Calculated properties

Compound, Case, Functional, Remark, Gibbs free energy of reaction at 25 °C [kJ/mol]
aqueous reaction HF + C6H5F3Si (SMILES F[Si](F)(F)c1ccccc1) → SiF4 + C6H6 (SMILES c1ccccc1), "in pure water, 1 M undissociated molecules, continuum solvation only", LC-ωPBE-D3(BJ)/SMD//B3LYP-D4, checked against only a few measurements; the continuum hydrates HF too weakly, -104.5
the aqueous reaction HCl + Hf(OH)3(OHfF3) → HfF3Cl + Hf(OH)4, "undissociated molecules at 1 mol/L in pure water, no explicit solvent", PBE0-D3(BJ)/SMD//B3LYP-D4, checked against only a few measurements, -5.7